Calculated properties

Task: estimate the HSE06+SOC result for positive charge carriers (holes) in K₂SiAs₂ in Ibam.
Answer: S (600 K, doping 1e+18 cm⁻³) 657 μV K⁻¹, S (600 K, doping 1e+19 cm⁻³) 459 μV K⁻¹, S (600 K, doping 1e+20 cm⁻³) 266 μV K⁻¹ and S (600 K, doping 1e+21 cm⁻³) 94 μV K⁻¹

Task: estimate the r²SCAN+SOC result for positive charge carriers (holes) in MgPdTeO₆ in P3̄1c.
Answer: S (600 K, doping 1e+18 cm⁻³) 828 μV K⁻¹, S (600 K, doping 1e+19 cm⁻³) 630 μV K⁻¹, S (600 K, doping 1e+20 cm⁻³) 431 μV K⁻¹ and S (600 K, doping 1e+21 cm⁻³) 231 μV K⁻¹

Q: What does r²SCAN+SOC give for positive charge carriers (holes) in BaSn₂ in P3̄m1 (remark: The undoped crystal's own electrons and holes change the coefficient by 10 μV/K or more up to 10¹⁹ per cm³ at 300 K, up to 10²⁰ at 600 K and up to 10²⁰ at 900 K, and the second set's often at heavier doping and lower temperature too. Those values, of which some even have their sign reversed, hang on the overlap, and on giving electrons and holes the same relaxation time. r2SCAN can close a real gap. HSE06 gives these bands no gap)?
A: The S (600 K, doping 1e+18 cm⁻³) is 20 μV K⁻¹, the S (600 K, doping 1e+19 cm⁻³) is 33 μV K⁻¹ and the S (600 K, doping 1e+20 cm⁻³) is 78 μV K⁻¹.

Q: What does r²SCAN+SOC give for positive charge carriers (holes) in Pt₅AlP in P4/mmm (remark: The undoped crystal's own electrons and holes change the coefficient by 10 μV/K or more up to 10²⁰ per cm³ at 300 K, up to 10²¹ at 600 K and up to 10²¹ at 900 K, and the second set's often at heavier doping and lower temperature too. Those values, of which some even have their sign reversed, hang on the overlap, and on giving electrons and holes the same relaxation time. r2SCAN can close a real gap. HSE06 gives these bands no gap)?
A: The S (600 K, doping 1e+18 cm⁻³) is -2 μV K⁻¹, the S (600 K, doping 1e+19 cm⁻³) is -2 μV K⁻¹, the S (600 K, doping 1e+20 cm⁻³) is -1 μV K⁻¹ and the S (600 K, doping 1e+21 cm⁻³) is 8 μV K⁻¹.

Task: estimate the HSE06+SOC result for electrons as charge carriers in BaZnOSe in Cmcm.
Answer: S (600 K, doping 1e+18 cm⁻³) -495 μV K⁻¹, S (600 K, doping 1e+19 cm⁻³) -302 μV K⁻¹ and S (600 K, doping 1e+20 cm⁻³) -134 μV K⁻¹

Q: What does HSE06+SOC give for holes in SrSc2S4 in Pnma?
A: The S (600 K, doping 1e+18 cm⁻³) is 590 μV K⁻¹, the S (600 K, doping 1e+19 cm⁻³) is 393 μV K⁻¹, the S (600 K, doping 1e+20 cm⁻³) is 208 μV K⁻¹ and the S (600 K, doping 1e+21 cm⁻³) is 86 μV K⁻¹.

Q: What does r²SCAN+SOC give for electrons as charge carriers in SmCdGa in P6̄2m (remark: The undoped crystal's own electrons and holes change the coefficient by 10 μV/K or more up to 10²¹ per cm³ at 300 K, up to 10²¹ at 600 K and up to 10²¹ at 900 K, and the second set's often at heavier doping and lower temperature too. Those values hang on the overlap, and on giving electrons and holes the same relaxation time. r2SCAN can close a real gap. In the DFT code and without spin-orbit coupling, HSE06 gives these bands no gap)?
A: The S (600 K, doping 1e+18 cm⁻³) is -26 μV K⁻¹, the S (600 K, doping 1e+19 cm⁻³) is -26 μV K⁻¹, the S (600 K, doping 1e+20 cm⁻³) is -28 μV K⁻¹ and the S (600 K, doping 1e+21 cm⁻³) is -35 μV K⁻¹.

Task: estimate the r²SCAN+SOC result for electrons as charge carriers in BiMgO₂F in P4mm.
Answer: S (600 K, doping 1e+18 cm⁻³) -492 μV K⁻¹, S (600 K, doping 1e+19 cm⁻³) -295 μV K⁻¹ and S (600 K, doping 1e+20 cm⁻³) -116 μV K⁻¹

Q: What does r²SCAN+SOC give for electrons in Bi2Ge2Se5 in P-3m1 (remark: The undoped crystal's own electrons and holes change the coefficient by 10 μV/K or more up to 10¹⁹ per cm³ at 600 K and up to 10²⁰ at 900 K, and the second set's often at heavier doping and lower temperature too. Those values, of which some even have their sign reversed, hang on the gap, and on giving electrons and holes the same relaxation time. r2SCAN usually makes a gap too narrow. HSE06 gives these bands a gap of 0.39 eV)?
A: The S (600 K, doping 1e+18 cm⁻³) is 34 μV K⁻¹, the S (600 K, doping 1e+19 cm⁻³) is -198 μV K⁻¹ and the S (600 K, doping 1e+20 cm⁻³) is -125 μV K⁻¹.

Task: estimate the HSE06+SOC result for electrons as charge carriers in Y₃Ag₃TeS₈ in R3̄m.
Answer: S (600 K, doping 1e+18 cm⁻³) -605 μV K⁻¹, S (600 K, doping 1e+19 cm⁻³) -407 μV K⁻¹, S (600 K, doping 1e+20 cm⁻³) -216 μV K⁻¹ and S (600 K, doping 1e+21 cm⁻³) -56 μV K⁻¹

Q: What does r²SCAN+SOC give for electrons as charge carriers in hexagonal elpasolite Cs₂NaAlF₆?
A: The S (600 K, doping 1e+18 cm⁻³) is -487 μV K⁻¹, the S (600 K, doping 1e+19 cm⁻³) is -292 μV K⁻¹ and the S (600 K, doping 1e+20 cm⁻³) is -120 μV K⁻¹.

Task: estimate the HSE06+SOC result for electrons in BaCa4Se5 in C2/m.
Answer: S (600 K, doping 1e+18 cm⁻³) -580 μV K⁻¹, S (600 K, doping 1e+19 cm⁻³) -382 μV K⁻¹, S (600 K, doping 1e+20 cm⁻³) -195 μV K⁻¹ and S (600 K, doping 1e+21 cm⁻³) -55 μV K⁻¹

Task: estimate the r²SCAN+SOC result for positive charge carriers (holes) in ordered Mg₀.₇₅Zn₀.₂₅O in R3̄m.
Answer: S (600 K, doping 1e+18 cm⁻³) 781 μV K⁻¹, S (600 K, doping 1e+19 cm⁻³) 582 μV K⁻¹, S (600 K, doping 1e+20 cm⁻³) 385 μV K⁻¹ and S (600 K, doping 1e+21 cm⁻³) 195 μV K⁻¹

Q: What does r²SCAN+SOC give for electrons as charge carriers in ThNI in P4/nmm?
A: The S (600 K, doping 1e+18 cm⁻³) is -581 μV K⁻¹, the S (600 K, doping 1e+19 cm⁻³) is -383 μV K⁻¹, the S (600 K, doping 1e+20 cm⁻³) is -190 μV K⁻¹ and the S (600 K, doping 1e+21 cm⁻³) is -62 μV K⁻¹.

Q: What does r²SCAN+SOC give for positive charge carriers (holes) in Ag₂CuPSe₄ in I4̄ (remark: The undoped crystal's own electrons and holes change the coefficient by 10 μV/K or more up to 10¹⁸ per cm³ at 600 K and up to 10¹⁹ at 900 K, and the second set's often at heavier doping and lower temperature too. Those values, of which some even have their sign reversed, hang on the gap, and on giving electrons and holes the same relaxation time. r2SCAN usually makes a gap too narrow. HSE06 gives these bands a gap of 1.22 eV)?
A: The S (600 K, doping 1e+18 cm⁻³) is 620 μV K⁻¹, the S (600 K, doping 1e+19 cm⁻³) is 548 μV K⁻¹, the S (600 K, doping 1e+20 cm⁻³) is 354 μV K⁻¹ and the S (600 K, doping 1e+21 cm⁻³) is 172 μV K⁻¹.

Q: What does r²SCAN+SOC give for electrons as charge carriers in tetragonal CsHF₂?
A: The S (600 K, doping 1e+18 cm⁻³) is -501 μV K⁻¹, the S (600 K, doping 1e+19 cm⁻³) is -305 μV K⁻¹ and the S (600 K, doping 1e+20 cm⁻³) is -129 μV K⁻¹.

Q: What does HSE06+SOC give for positive charge carriers (holes) in MgSn(SO₄)₂ in C2/m?
A: The S (600 K, doping 1e+18 cm⁻³) is 738 μV K⁻¹, the S (600 K, doping 1e+19 cm⁻³) is 540 μV K⁻¹, the S (600 K, doping 1e+20 cm⁻³) is 342 μV K⁻¹ and the S (600 K, doping 1e+21 cm⁻³) is 151 μV K⁻¹.

Q: What does HSE06+SOC give for electrons as charge carriers in RbZn₂(BO₃)Cl₂ in R32?
A: The S (600 K, doping 1e+18 cm⁻³) is -490 μV K⁻¹, the S (600 K, doping 1e+19 cm⁻³) is -295 μV K⁻¹ and the S (600 K, doping 1e+20 cm⁻³) is -122 μV K⁻¹.

Task: estimate the r²SCAN+SOC result for holes in PbAlO(BO3) in Pnma.
Answer: S (600 K, doping 1e+18 cm⁻³) 625 μV K⁻¹, S (600 K, doping 1e+19 cm⁻³) 427 μV K⁻¹, S (600 K, doping 1e+20 cm⁻³) 234 μV K⁻¹ and S (600 K, doping 1e+21 cm⁻³) 80 μV K⁻¹

Q: What does HSE06+SOC give for electrons in Zr3Pd4Bi2Sb2 in I-42m?
A: The S (600 K, doping 1e+18 cm⁻³) is -454 μV K⁻¹, the S (600 K, doping 1e+19 cm⁻³) is -289 μV K⁻¹, the S (600 K, doping 1e+20 cm⁻³) is -162 μV K⁻¹ and the S (600 K, doping 1e+21 cm⁻³) is -95 μV K⁻¹.

Task: estimate the HSE06+SOC result for electrons as charge carriers in cuprite (Cu₂O).
Answer: S (600 K, doping 1e+18 cm⁻³) -565 μV K⁻¹, S (600 K, doping 1e+19 cm⁻³) -368 μV K⁻¹, S (600 K, doping 1e+20 cm⁻³) -181 μV K⁻¹ and S (600 K, doping 1e+21 cm⁻³) -62 μV K⁻¹

Q: What does r²SCAN+SOC give for electrons as charge carriers in CsGeTaS₅ in P1̄ (remark: The undoped crystal's own electrons and holes change the coefficient by 10 μV/K or more up to 10¹⁸ per cm³ at 900 K, and the second set's often at heavier doping and lower temperature too. Those values hang on the gap, and on giving electrons and holes the same relaxation time. r2SCAN usually makes a gap too narrow. HSE06 gives these bands a gap of 1.70 eV)?
A: The S (600 K, doping 1e+18 cm⁻³) is -603 μV K⁻¹, the S (600 K, doping 1e+19 cm⁻³) is -404 μV K⁻¹, the S (600 K, doping 1e+20 cm⁻³) is -209 μV K⁻¹ and the S (600 K, doping 1e+21 cm⁻³) is -40 μV K⁻¹.

Q: What does HSE06+SOC give for electrons as charge carriers in AgAlSiTe₄ in I4̄?
A: The S (600 K, doping 1e+18 cm⁻³) is -490 μV K⁻¹, the S (600 K, doping 1e+19 cm⁻³) is -295 μV K⁻¹, the S (600 K, doping 1e+20 cm⁻³) is -125 μV K⁻¹ and the S (600 K, doping 1e+21 cm⁻³) is -58 μV K⁻¹.

Q: What does HSE06+SOC give for positive charge carriers (holes) in Zr₂RuPtSb₂ in I4̄2d?
A: The S (600 K, doping 1e+18 cm⁻³) is 659 μV K⁻¹, the S (600 K, doping 1e+19 cm⁻³) is 462 μV K⁻¹, the S (600 K, doping 1e+20 cm⁻³) is 279 μV K⁻¹ and the S (600 K, doping 1e+21 cm⁻³) is 148 μV K⁻¹.